Calculated properties

r2SCAN+D3(BJ) predicts that nevskite (BiSe) (shear strain of +3% between the [11-20] and [0001] directions) has a strain energy of 1.729 meV/atom and a shearing stress of 0.628 GPa.